{"formula": "a-HfO2 functionalized with OH at 6.7 groups/nm²", "case": "F atom (bonded to C, and to Hf of the surface) of intact adsorbed CH2F2, 0.84 nm⁻² coverage", "xc": "HSE06 ΔSCF on r2SCAN+rVV10 geometries", "remark": "its lab check passed, but had no case like this; one small patch, and a learned potential made the glass", "EB(F 1s) (adsorbate-free surface E_vac = 0, calibrated to one experimental line) [eV]": 692.68}